LiBaPt (space group Pnma) by DFT (r2SCAN) -> net spin moment 0.00 μ_B/atom
Na₃Si₅B₃O₁₆ (space group P6₃) by DFT (PBEsol) -> net spin moment 0.00 μ_B/atom
BiCl₃ (space group Cmcm) by r2SCAN+rVV10 -> net spin moment 0.00 μ_B/atom
Zr₅Ge₂Si (space group Cmcm) by DFT (r2SCAN) -> net spin moment 0.00 μ_B/atom